Calculated properties

| Compound | Symmetry | Theory | Result |
|---|---|---|---|
| LiSbS2 | P41212 | r2SCAN+rVV10 | highest hole effective mass in any crystal direction 0.72 m_0; vertical energy spacing from the valence band edge to the next band below 0.28 eV; minimum energy separation to the next conduction band for states near the CBM 0.00 eV; closest approach in energy of the top valence band to the next lower band around the VBM 0.07 eV; larger of the average electron and hole effective masses 0.36 m_0 |
| NaZnP | P4/nmm | r2SCAN | highest hole effective mass in any crystal direction 2.74 m_0; vertical energy spacing from the valence band edge to the next band below 0.00 eV; minimum energy separation to the next conduction band for states near the CBM 0.46 eV; closest approach in energy of the top valence band to the next lower band around the VBM 0.00 eV; energy separation between the CBM and the opposite-spin conduction band edge 0.00 eV; energy separation between the VBM and the opposite-spin valence band edge 0.00 eV |